compound & case & theory & remark & result \\
\hline
bare C54-phase TiSi$_{2}$(001) & reaction Ru(tmm)(CO)3 → Ru(tmm)(CO)2* + CO* (Ru(tmm)(CO)3 = tricarbonyl(trimethylenemethane)ruthenium) at a full inhibitor layer of acetylacetone (enol) (bound by Hacac → C5H7O2* + H*; 2.6 per nm²), less one molecule per cell,, 1.57 nm² cell & optB88-vdW//r2SCAN+rVV10 & not checked against measurements; other bonds change too; the inhibitors move aside, over an unknown barrier; the slab has a lower form & ΔE$_{rxn}$ (separated reactants → adsorbed products) -2.06 eV \\
the reaction Sc(CH3)I2* → ScI2* + CH3* on Al/Sc-terminated Al3Sc(111) & - & optB88-vdW//rev-vdW-DF2 & this method puts whole depositions too far uphill & ΔE$_{rxn}$ (species adsorbed separately) 0.22 eV \\